{"compound": "BaYCuO3", "space_group": "No. 57", "method": "r2SCAN+rVV10", "magnetic moment [Bohr magnetons per atom]": 0.00}
{"compound": "ZrCo5", "space_group": "No. 216", "method": "DFT (PBEsol)", "magnetic moment [Bohr magnetons per atom]": 1.09}
{"compound": "CoPd3Se", "space_group": "P21", "method": "r2SCAN meta-GGA", "magnetic moment [Bohr magnetons per atom]": 0.00}
{"compound": "Cs4BaAu6", "space_group": "R-3c", "method": "r2SCAN meta-GGA", "magnetic moment [Bohr magnetons per atom]": 0.00}